[r²SCAN] Zr3Si2 in P4/mbm, (100) surface, 10.7 Å film: electron work function = 3.52 eV
[PBEsol] hafnium silicon telluride, Te-site Se in a sheet, biaxially strained in plane by +0.5%, doped at 1 in 8 (remark: doubtful): electron work function = 4.64 eV